DFT results

the Se + Zr system (two neutral atoms in free space) (lowest electronic state found, relative to the separate atoms) was studied in scalar-relativistic CCSD(T) (remark: not checked against measurements), where its interaction energy (0.9 Å apart) equals 258.4 eV, its interaction energy (1 Å apart) equals 169.9 eV, its interaction energy (1.1 Å apart) equals 112.3 eV, its interaction energy (1.3 Å apart) equals 48.62 eV, its interaction energy (1.4 Å apart) equals 31.67 eV and its interaction energy (1.5 Å apart) equals 19.17 eV.